Formula  System  Method  Remark  Overall barrier including desorption (largest rise from any state to a later one) [eV]
fluorinated monoclinic HfO2(-111), with 18.3 F per nm²  ligand transfer F* + AlCl(CH3)2 → CH3* + AlFCl(CH3), which hands CH3 to a top Hf atom (originally bonded to 5 F and 3 O), 1.31 nm² cell  rev-vdW-DF2//r²SCAN+rVV10  r2SCAN+rVV10 missed its lab check on barriers; a higher saddle may lie on the way; a more strongly bound state lies off this path; other bonds change too; the barrier may be largely the molecule's release from another site; the starting site has a lower form; the surface is metastable, as it has a lower form  1.55